{"compound": "BeAuScS₃", "space_group": "No. 164", "system": "temperature: 300", "method": "PBEsol", "4ph share of the total scattering rate of heat-carrying phonons in a PBEsol phonon BTE calculation at 300 K [%]": 11, "phonon mean free path at 50% cumulative lattice thermal conductivity at 300 K (BTE, PBEsol) [nm]": 18.8}
{"compound": "Ac₂CoAlO₆", "space_group": "No. 225", "system": "temperature: 300", "method": "PBEsol", "4ph share of the total scattering rate of heat-carrying phonons in a PBEsol phonon BTE calculation at 300 K [%]": 6, "phonon mean free path at 50% cumulative lattice thermal conductivity at 300 K (BTE, PBEsol) [nm]": 17.5}
{"compound": "Ba₂CaWO₆", "space_group": "No. 87", "system": "temperature: 300", "method": "PBEsol", "4ph share of the total scattering rate of heat-carrying phonons in a PBEsol phonon BTE calculation at 300 K [%]": 28, "phonon mean free path at 50% cumulative lattice thermal conductivity at 300 K (BTE, PBEsol) [nm]": 1.3}